Simulation summary

gas-phase reaction In(OiPr)3 → In(OH)(OiPr)2 + propene
functional: CCSD(T)//PBE0-D3(BJ)
remark: not checked against measurements
reaction enthalpy at 298 K: 61.5 kJ mol⁻¹

the gas-phase reaction Ru(C2H5)Cp(CO) + Si(OOH)(OSiH3)3 → RuH(OOSi(OSiH3)3)(C2H5)Cp(CO), second reactant: a molecular model of a hydroperoxide; surface modeled: silica
functional: PBE0-D3(BJ)//ωB97X-D3(BJ)
remark: not checked against measurements; a species has a lower, rearranged form
enthalpy of reaction at 298 K: 2.5 kJ mol⁻¹

gas-phase protolysis Rh(cod)Cp + N2H4 → Rh(NH2NH)(cod) + CpH, cod: 1,5-cyclooctadiene
functional: PW6B95-D3(BJ)//ωB97X-D3(BJ)
remark: the same calculation in ωB97M-V missed its lab check on transition metals' reaction enthalpies
enthalpy of reaction at 298 K: 129.6 kJ mol⁻¹

gas-phase reaction TiCp(NMe2)3 + H2 → TiCpH(NMe2)2 + HNMe2
functional: CCSD(T)//PBE0-D3(BJ)
remark: not checked against measurements
reaction enthalpy at 298 K: 75.2 kJ mol⁻¹

the gas-phase reaction Al(CH3CH(CH2)CH3)2F → AlH(CH3CH(CH2)CH3)F + CH3C(CH2)CH3
functional: RPBE//PBE0-D3(BJ)
remark: the same calculation in ωB97M-V missed its lab check
reaction enthalpy at 298 K: 69.4 kJ mol⁻¹

gas-phase reaction GeH4 + HF → GeH3F + H2
functional: ωB97M(2)//PBE0-D3(BJ)
reaction enthalpy at 298 K: -37.8 kJ mol⁻¹

gas-phase reaction SiCl3N(C(CH3)(NCH(CH3)2))(CH(CH3)2) → SiCl3N(C(CH3)(NCH(CH3)2))(CHCH3) + CH3
functional: r²SCAN+rVV10//PBE0-D3(BJ)
remark: not checked against measurements
reaction enthalpy at 298 K: 279.4 kJ mol⁻¹

gas-phase reaction ZrCl3(StBu) → ZrCl3(SH) + Me2C=CH2
functional: ωB97M(2)//PBE0-D3(BJ)
remark: not checked against measurements
reaction enthalpy at 298 K: 83.4 kJ mol⁻¹

gas-phase reaction Al(CH3CH(CH3)O)(CH3)2 + SiF(OSiH3)3 → Al(CH3)2F + Si(OSiH3)3(OCH(CH3)2), second reactant: a molecular model of a fluoride; surface modeled: silica
functional: r²SCAN-D4//ωB97X-D3(BJ)
remark: not checked against measurements; the pair has a much lower bound form, so the molecule may stay on the site instead
enthalpy of reaction at 298 K: -20.3 kJ mol⁻¹

gas-phase reaction Ir(Me-amd)3 + H2O → Ir(OH)(Me-amd)2 + HMe-amd, Me-amd: N,N'-dimethylacetamidinato
functional: ωB97M-V//PBE0-D3(BJ)
remark: not checked against measurements
reaction enthalpy at 298 K: 115.9 kJ mol⁻¹
G(products) − G(reactants) at 298 K and 1 bar: 114 kJ mol⁻¹
G(products) − G(reactants) at 500 K and 1 bar: 107 kJ mol⁻¹
G(products) − G(reactants) at 700 K and 1 bar: 99 kJ mol⁻¹

gas-phase reaction ZnBr2 + H2S → ZnBr(SH) + HBr
functional: ωB97M(2)//PBE0-D3(BJ)
remark: not checked against measurements
reaction enthalpy at 298 K: 49.2 kJ mol⁻¹

gas-phase reaction Te(NEtMe)2 → Te(NHMe)(NEtMe) + C2H4
functional: CCSD(T)//PBE0-D3(BJ)
remark: not checked against measurements
reaction enthalpy at 298 K: 77.7 kJ mol⁻¹

WCl6 + SiH3N(CH3)2 → W(N(CH3)2)Cl5 + SiH3Cl (ligand exchange, gas phase)
functional: r²SCAN-D4//ωB97X-D3(BJ)
remark: not checked against measurements
enthalpy of reaction at 298 K: -73.8 kJ mol⁻¹

gas-phase silylation Ru(C2H5)Cp(CO)2 + Si2H6 → Ru(SiH3)Cp(CO)2 + SiH3CH2CH3
functional: PW6B95-D3(BJ)//ωB97X-D3(BJ)
remark: not checked against measurements
enthalpy of reaction at 298 K: -117.3 kJ mol⁻¹

the gas-phase ligand exchange MoH2Cp2 + SiH3N(CH3)2 → MoH(N(CH3)2)Cp2 + SiH4
functional: ωB97M-V//ωB97X-D3(BJ)
remark: not checked against measurements
enthalpy of reaction at 298 K: 88.6 kJ mol⁻¹
Gibbs free energy change for the reaction at 100 °C and 1 bar: 100.6 kJ mol⁻¹
Gibbs free energy change for the reaction at 200 °C and 1 bar: 103.9 kJ mol⁻¹
Gibbs free energy change for the reaction at 300 °C and 1 bar: 107.2 kJ mol⁻¹
Gibbs free energy change for the reaction at 400 °C and 1 bar: 110.4 kJ mol⁻¹

gas-phase reaction Al(CH3CH(CH2)CH3)2(CH3O) → Al(CH3CH(CH2)CH3)(CH3O)(CH3) + CH3CHCH2
functional: RPBE//PBE0-D3(BJ)
remark: the same calculation in ωB97M-V missed its lab check
reaction enthalpy at 298 K: 30.3 kJ mol⁻¹

gas-phase abstraction Ru(dmbd)(CO)3 + Cl → Ru(CH3C(CH2)C(CH2)CH2)(CO)3 + HCl, dmbd: 2,3-dimethylbutadiene
functional: ωB97M-V//ωB97X-D3(BJ)
remark: this method missed its lab check on transition metals' reaction enthalpies
enthalpy of reaction at 298 K: -40.7 kJ mol⁻¹
Gibbs free energy change for the reaction at 100 °C and 1 bar: -51.4 kJ mol⁻¹
Gibbs free energy change for the reaction at 200 °C and 1 bar: -54.6 kJ mol⁻¹
Gibbs free energy change for the reaction at 300 °C and 1 bar: -57.8 kJ mol⁻¹
Gibbs free energy change for the reaction at 400 °C and 1 bar: -61.1 kJ mol⁻¹

the gas-phase reaction Cu(hfac)(vtms) + HF → CuF(vtms) + Hhfac, hfac: hexafluoroacetylacetonato, vtms: vinyltrimethylsilane
functional: r²SCAN-D4//PBE0-D3(BJ)
remark: not checked against measurements
reaction enthalpy at 298 K: 92.7 kJ mol⁻¹

ZrF4 + HCl → ZrClF3 + HF (gas-phase protonolysis)
functional: ωB97M-V//ωB97X-D3(BJ)
remark: this method missed its lab check on transition metals' reaction enthalpies
enthalpy of reaction at 298 K: 25.5 kJ mol⁻¹
Gibbs free energy change for the reaction at 100 °C and 1 bar: 22.0 kJ mol⁻¹
Gibbs free energy change for the reaction at 200 °C and 1 bar: 21.1 kJ mol⁻¹
Gibbs free energy change for the reaction at 300 °C and 1 bar: 20.3 kJ mol⁻¹
Gibbs free energy change for the reaction at 400 °C and 1 bar: 19.4 kJ mol⁻¹

gas-phase reaction WH2Cp2 → WCp2 + H2
functional: optB88-vdW//PBE0-D3(BJ)
remark: not checked against measurements
reaction enthalpy at 298 K: 182.4 kJ mol⁻¹

gas-phase abstraction Ru(cymene)(tmm) + OH → Ru(cyclo[C(CH(CH3)2)CHCHC(CH2)CHCH])(tmm) + H2O, cymene: p-cymene, tmm: trimethylenemethane
functional: ωB97M-V//ωB97X-D3(BJ)
remark: this method missed its lab check on transition metals' reaction enthalpies
enthalpy of reaction at 298 K: -104.9 kJ mol⁻¹
Gibbs free energy change for the reaction at 100 °C and 1 bar: -105.4 kJ mol⁻¹
Gibbs free energy change for the reaction at 200 °C and 1 bar: -105.9 kJ mol⁻¹
Gibbs free energy change for the reaction at 300 °C and 1 bar: -106.3 kJ mol⁻¹
Gibbs free energy change for the reaction at 400 °C and 1 bar: -106.9 kJ mol⁻¹

the gas-phase reaction Mo(acac)3 → Mo(acac)2(CH3) + CH3C(O)CHCO, acac: acetylacetonate
functional: optB88-vdW//PBE0-D3(BJ)
remark: not checked against measurements
reaction enthalpy at 298 K: 302.9 kJ mol⁻¹

the gas-phase reaction InMe2(OiPr) + HF → InMeF(OiPr) + CH4
functional: ωB97M-V//PBE0-D3(BJ)
remark: not checked against measurements
reaction enthalpy at 298 K: -95.2 kJ mol⁻¹
G(products) − G(reactants) at 298 K and 1 bar: -90 kJ mol⁻¹
G(products) − G(reactants) at 500 K and 1 bar: -86 kJ mol⁻¹
G(products) − G(reactants) at 700 K and 1 bar: -82 kJ mol⁻¹

gas-phase reaction SiFI3 → SiFI + I2
functional: rev-vdW-DF2//PBE0-D3(BJ)
remark: not checked against measurements
reaction enthalpy at 298 K: 250.4 kJ mol⁻¹